Formula & Case & Functional & Remark & Shortest bond from adsorbate N to surface Ni [Å] \\
\hline
N2O adsorbed on bare Ni(111) & coverage 1.20 per nm², intact & rev-vdW-DF2 & at best metastable, as a reacted form is lower in r2SCAN+rVV10 & 1.83 \\